Simulation summary

In3AlGa2P3As3 [Cm], (010) surface, 12.2 Å film | r²SCAN+D3(BJ) | electron affinity (EA): 4.0 eV
In<sub>2</sub>Ga<sub>2</sub>As<sub>3</sub>Sb [Pmm2] | DFT-r2SCAN | atomic volume: 27 A^3/atom